DFT results

thermal ALD of Ni2Si on Ni-terminated δ-Ni2Si(100) (axes b < a < c) from Ni(dmap)2, then SiH2I2, doses: 10 Pa for 2 s then 100 Pa for 10 s, with 5 s purges, dmap: 1-dimethylamino-2-propoxide by a mean-field microkinetic model on rev-vdW-DF2 (worse than guessing on published processes) (remark: this model missed its lab check; growth from the precursor alone may be false; the model has no sink for the precursor's carbon, so any that stays limits growth; some by-products' volatility is assumed; saturation is unsure, as dense layers rebuild the surface; no growth of Ni2Si, with solid SiO2 favoured; that may be false, as this functional puts deposition too far uphill) → net Ni growth per cycle (100 °C) 0.00 atoms/nm², net Si growth per cycle (100 °C) 0.00 atoms/nm², net Ni growth per cycle (200 °C) 0.012 atoms/nm², net Si growth per cycle (200 °C) 0.025 atoms/nm², net Ni growth per cycle (300 °C) 0.015 atoms/nm², net Si growth per cycle (300 °C) 0.031 atoms/nm²
thermal ALD of NiSi on Ni/Si-terminated NiSi(111) from NiCp2, then SiH3N(CH3)2, doses: 10 Pa for 2 s then 100 Pa for 10 s, with 5 s purges by a mean-field microkinetic model on optB88-vdW//rev-vdW-DF2 (worse than guessing on published processes) (remark: this model missed its lab check; the model has no sink for the precursor's carbon, so any that stays limits growth; no growth of NiSi, with solid SiC favoured; that may be false, as this functional puts deposition too far uphill) → net Ni growth per cycle (400 °C) 0.00 atoms/nm², net Si growth per cycle (400 °C) 0.00 atoms/nm²